Simulation summary

When the reaction MoOF3* + H2 → MoHOF2* + HF on TiN(111), with a full layer of O in the places of the next N, and H on one O in three, carrying the product of O-H* + MoOF4 → O-MoOF3* + HF (0.93 nm² cell) is calculated with r2SCAN+rVV10 (remark: the reference surface relaxed to a lower form), the Bader charge of the reacting Mo atom at the transition state is 2.52 e and the Bader charge of the reacting F atom at the transition state is -0.70 e.
We ran r2SCAN+rVV10 on the reaction Ta(NtBu)(NMe2)3 → C10H26N4Ta* + H* (by C-H scission; Ta(NtBu)(NMe2)3 = (tert-butylimido)tris(dimethylamido)tantalum) at a full inhibitor layer of (dimethylamino)trimethylsilane (bound by SiMe3(NMe2) → SiC5H14N* + ½ H2; 2.0 per nm²) on Mo(110) (clean surface) (simulation cell cross-section 1.54 nm²) and found that its Bader charge of the reacting Mo atom at the transition state is 0.16 e, its Bader charge of the reacting C atom at the transition state is 0.29 e and its Bader charge of the reacting H atom at the transition state is -0.31 e.